Computed values

Task: estimate the GLLB-SC result for GaSc2Y3N6 (No. 156) (+1.6% (11-20) biaxial strain).
Answer: orientationally averaged effective hole mass (harmonic average) 0.757 m_0

Q: What does r²SCAN+D3(BJ) give for Cd3HgS2Se2 (No. 25)?
A: The orientationally averaged effective hole mass (harmonic average) is 0.238 m_0.

Task: estimate the PBE result for GaAlO3 (Pmn21) (-1% biaxial strain in the (001) plane) (remark: doubtful).
Answer: orientationally averaged effective hole mass (harmonic average) 2.734 m_0

Q: What does rVV10 give for Mg4ZrN4 (P-43m)?
A: The orientationally averaged effective hole mass (harmonic average) is 1.255 m_0.

Task: estimate the LDA result for MgPbSeTe (No. 156) (under 3 GPa).
Answer: orientationally averaged effective hole mass (harmonic average) 0.344 m_0

Q: What does TPSS give for TaAlBa2O6 (No. 225)?
A: The orientationally averaged effective hole mass (harmonic average) is 1.109 m_0.

Q: What does PBE give for AlIn3Sc2N6 (No. 8)?
A: The orientationally averaged effective hole mass (harmonic average) is 0.478 m_0.

Task: estimate the PBEsol result for Ga3PAs2 (No. 44).
Answer: orientationally averaged effective hole mass (harmonic average) 0.118 m_0, isotropic shear modulus μ (Hill approximation) 46.50 GPa, polycrystalline Young's modulus (Hill) 115.4 GPa, VRH Poisson's ratio 0.241 and Vickers hardness HV from an empirical formula 7.022 GPa

Q: What does PBE+D3 give for Ga3AlN4 (Pm) (-3% biaxial strain in the (001) plane)?
A: The orientationally averaged effective hole mass (harmonic average) is 0.568 m_0, the E_strained − E_unstrained is 24.56 meV/atom and the mean in-plane stress σ∥ (positive = tensile) is -11.88 GPa.

Task: estimate the GLLB-SC result for ZnMgTe2 (No. 156) (-2.4% (0001) biaxial strain).
Answer: orientationally averaged effective hole mass (harmonic average) 0.363 m_0

Task: estimate the PBE result for Y2Si2O7 (No. 11) (uniaxial [100] strain of -2%) (remark: doubtful).
Answer: orientationally averaged effective hole mass (harmonic average) 4.190 m_0

Q: What does GLLB-SC give for 3R-MoSSe (-2% (0001) biaxial strain)?
A: The orientationally averaged effective hole mass (harmonic average) is 0.955 m_0.